DFT results

With PBEsol ΔSCF on r²SCAN+rVV10 geometries, we obtain for an F atom (bonded to C; one of 3 alike) of intact adsorbed CF3COOH on dehydrated amorphous SiO2 with strained, exposed Si sites and 1.4 free OH/nm² (adsorbate coverage of 0.69 per nm²) (remark: not checked against measurements; one small patch, and a learned potential made the glass; the surface is metastable, as it has a lower form; at best metastable, as a reacted form is lower) a F 1s binding energy shift relative to F bonded to C in gas-phase CF3COOH of 0.66 eV.